[DFT (PBEsol)] rhombohedral Na2InBiI6 in R3: lowest optical phonon at the zone centre (negative if imaginary) = 26.54 cm⁻¹, mean electronic relative permittivity = 6.046, long-wavelength refractive index (mean over directions) = 2.459
[r2SCAN meta-GGA] hexagonal titanium nitride in P-6m2: lowest optical phonon at the zone centre (negative if imaginary) = 477.3 cm⁻¹
[DFT (PBEsol)] rhombohedral LaCuO3 in R-3c, +1.2% strain applied along the [11-20] axis: lowest optical phonon at the zone centre (negative if imaginary) = 89.33 cm⁻¹
[r2SCAN meta-GGA] rhombohedral KNbO3 in R3m, +1% biaxial strain in the (10-10) plane: lowest optical phonon at the zone centre (negative if imaginary) = 126.0 cm⁻¹, mean lattice thermal conductivity at 300 K = 8.457 W/(m K), lattice thermal conductivity across the c axis at 300 K = 8.578 W/(m K), lattice thermal conductivity along the c axis at 300 K = 8.213 W/(m K), mean lattice thermal conductivity at 300 K with a single isotope of each element = 8.501 W/(m K) [experiment: unstrained KNbO3 (orthorhombic, Amm2): thermal conductivity = 4 W/(m K)]